Calculated properties

Calculations on an inhibitor layer of acetone (bound by acetone → C3H5O* + ½ H2) on bare Cu(111) (1.48 nm² cell) with r2SCAN+rVV10 (remark: this method missed its lab check on layers' densities and losses; the full layer is unfavourable at 200 °C and 100 Pa) yield an incremental reaction energy per molecule from 4 to 4.7 molecules per nm² of -0.12 eV and an incremental reaction energy per molecule from 4.7 to 5.4 molecules per nm² of 0.86 eV.

With r2SCAN+rVV10, we obtain for an inhibitor layer of 1,2,4-triazole (bound by triazole + OH* → C2H2N3* + H2O) on amorphous Al$_2$O$_3$ with 7.2 OH per 100 Å² of surface (1.11 nm² cell) (remark: this method missed its lab check on layers' densities and losses; one patch of a glass that a learned potential made; sensitive to the site; some protons have moved; the slab has a lower form) an incremental reaction energy per molecule from 0 to 0.9 molecules per nm² of -0.58 eV and an incremental reaction energy per molecule from 0.9 to 1.8 molecules per nm² of -0.49 eV.